Simulation summary

TaAlGe (Fdd2)
functional: r2SCAN meta-GGA
elongation of the equilibrium crystal shape: 1.08
equilibrium morphology flatness: 1.09
percentage area of the main crystallographic form in the equilibrium habit: 43.3 %
area-weighted mean surface energy from the Wulff construction: 1.96 J/m2
5 nm particle formation energy: -0.049 eV/atom
Wulff shape sphericity Ψ: 0.96

cubic FeCo3 (Fm-3m, no. 225), (110)-oriented surface
functional: r2SCAN meta-GGA
vacuum work function: 4.8 eV

orthorhombic ZrMnFe (Amm2, no. 38)
functional: r2SCAN meta-GGA
enthalpy of formation: -0.1 eV/atom

rhombohedral La6MoO12 (R-3, no. 148)
functional: r2SCAN meta-GGA
total (electronic + ionic) dielectric constant: 32

orthorhombic Ba2Ga3Sn (Fmmm, no. 69)
functional: r2SCAN meta-GGA
G-modulus: 34 GPa
elastic modulus (E): 80 GPa

monoclinic Cu2ZnSiSe2S2 (C2, no. 5), Mo on the Cu site
functional: the study of a defect (r2SCAN, along one configuration coordinate)
full width at half-maximum (FWHM) of the defect-related PL band at room temperature: 0.30 eV
Huang–Rhys parameter S of the defect center: 10.4

monoclinic Cu2Se3 (C2/c, no. 15)
functional: HSE06 hybrid DFT
enthalpy of formation: -0.2 eV/atom

hexagonal Sc5Pb3 (P63/mcm, no. 193), spin polarization neglected
functional: r2SCAN meta-GGA
calculated E_gap: 0.0 eV

Ba5(BO3)3(CN) (C2221)
functional: r2SCAN meta-GGA
volume per atom: 16 Å^3/atom

VFeCo4Ga2 (P4/mmm)
functional: r2SCAN meta-GGA
net spin moment: 0.0 Bohr magnetons per atom

CaRh3Si2 (Imma), (011) surface
functional: r2SCAN meta-GGA
vacuum work function: 2.8 eV

orthorhombic PrAuTe2 (Pbcm, no. 57)
functional: the study of doping limits (r2SCAN+rVV10, against HSE06's band edges)
n-type Fermi-level pinning position below the conduction band edge: 0.04 eV

B2 FeCo (Pm-3m)
functional: r2SCAN meta-GGA
mean E_vac for a set of vacancies: 2.02 eV

Mg2HgSe3 (Cc), Sn on Hg's site
functional: the study of a defect (r2SCAN, against HSE06's band edges)
ΔEf of the defect at midgap under optimal growth conditions for its formation: 0.44 eV

monoclinic CeTi2O6 (C2/c, no. 15)
functional: r2SCAN meta-GGA
bulk modulus B0: 148 GPa

CuMgF5 (C2/c)
functional: r2SCAN meta-GGA
calculated minimum direct band gap: 1.63 eV